amorphous ternary oxide containing indium and gallium in a mole ratio of 1 to 2, In atom (neighbours O at 2.07, 2.08, 2.12, 2.14 and 2.39 Å; nearest metal Ga at 3.14 Å; 5.3 Å from the defect) at an O vacancy (charge +1; the missing O was bonded to 1 In and 2 Ga; nearest metals Ga at 1.7 Å, In at 1.9 Å, Ga at 2.3 Å, In at 2.7 Å and Ga at 3.5 Å) by LAK on r2SCAN geometries (remark: not checked against measurements; a learned potential made the glass; the isotropic part lacks core polarization; this form is never the stable one in HSE06) => ¹¹⁵In isotropic hyperfine coupling constant 50.5 MHz, smallest-magnitude principal value of the ¹¹⁵In hyperfine tensor 49.3 MHz, principal value of A(¹¹⁵In) with the second-largest magnitude 49.6 MHz, strongest principal hyperfine coupling to the indium-115 nucleus 52.7 MHz
SiCl<sub>2</sub>N(CH<sub>3</sub>)<sub>2</sub>* dissociation to N(CH<sub>3</sub>)<sub>2</sub>* and SiCl<sub>2</sub>* on the silicon-terminated hexagonal MoSi<sub>2</sub>(10-11) surface by RPBE//rev-vdW-DF2 (remark: not checked against measurements) => ΔE<sub>rxn</sub> (species adsorbed separately) -0.31 eV
a-SiO<sub>2</sub> (4.1 OH/nm²), band of the rock of CH3 bonded to C (the 2nd highest in wavenumber of 3 such; 3 modes per cell) at the reacting site before the step O-H* + O-Hf(NEtMe)3* → (O)2Hf(NEtMe)2* + HNEtMe (earlier: Hf(NEtMe)4 binds at O-H and loses NEtMe as HNEtMe), 1.5 nm² cell by PBEsol (remark: not checked against measurements; one small patch, and a learned potential made the glass) => surface-normal component of the infrared intensity per cell 26 km/mol
clean m-HfO<sub>2</sub>(-111), O atom (bonded to N, and to Hf of the surface) of intact adsorbed N2O, coverage 0.76 per nm² by r2SCAN on r2SCAN+rVV10 geometries => ground-state q<sub>Bader</sub>(O) -0.42 e
GeH(CF<sub>3</sub>) → GeH + CF<sub>3</sub> (gas phase) by PBE0-D3(BJ)//ωB97X-D3(BJ) (remark: not checked against measurements) => energy required to break the bond at T = 0 K 2.56 eV
gaseous Sr(O2CH)2, name: bis(formato)strontium by ωB97M-V without VV10//ωB97X-D3(BJ) (remark: not checked against measurements) => static isotropic electronic polarizability α<sub>iso</sub> 8.86 Å3
Si, carbon–fluorine complex (C<sub>i</sub>–F<sub>i</sub>), charge -1, Cs symmetry, atom: the defect's C, with 3 Si as neighbours by r2SCAN (remark: further local modes may be missing) => on-site IFC along the stiffest principal axis (rest of the lattice fixed) 34.3 eV/Å², self-force constant along the middle principal axis with the rest of the lattice frozen 29.6 eV/Å², minimum principal value of the onsite force-constant tensor Φ<sub>ii</sub> (all other atoms clamped) 2.60 eV/Å²
InGaZnO<sub>4</sub> (amorphous, quench rate = 270 K/ps), O atom (bonded to 1 In, 1 Ga and 2 Zn at 1.90 to 2.18 Å), defect-free, quenched sample 4 by HSE06 on r2SCAN geometries (remark: such values missed their lab check; a learned potential made the glass) => C_Q(¹⁷O) -3.55 MHz
Al-terminated Cmmm Al2Ti(001) with a flat, clean surface, primitive surface cell, with the a axis shorter than b by r2SCAN => outermost interlayer spacing change (+ expansion, − contraction) -2.1 %
monocation [Pb(NH<sub>3</sub>)<sub>2</sub>(OH)(H<sub>2</sub>O)]⁺ in water solution, distorted seesaw, singlet by ωB97M-V/SMD//B3LYP-D4 with no outer waters => E<sub>HOMO</sub> -9.541 eV, orbital energy of the possibly diffuse LUMO 0.708 eV, implicit solvation energy -313.1 kJ mol⁻¹, dipole moment about the center of mass 5.21 D
hexagonal VN in P-6m2, copper-for-vanadium substitution (Cu<sub>V</sub>) by PBEsol on r2SCAN geometries (remark: not checked against measurements) => dissolution energy of Cu with elemental bulk Cu and V as reference states 4.73 eV
tetragonal TiAl in P4/mmm, unsupported Ø 0.63 nm nanowire with [001] axial orientation, made, indices of the four-atom cell, 8 atoms per repeat, as Al4Ti4 by r2SCAN (remark: magnetic here, unlike the bulk, perhaps spuriously) => maximum atomic magnetic moment 1.22 μB, algebraically smallest magnetic moment on any atom (largest moment defined as positive) -0.04 μB, net magnetic moment per 8-atom cell (sum of atomic moments) 3.70 μB